Ag$_4$CoCuSn$_2$ (space group Pm), superlattice with a 2 + 2 repeat; GGA-PBEsol; mean distance from Cu to its 12 nearest neighbours 2.865 Å; mean distance from Co to its 12 nearest neighbours 2.821 Å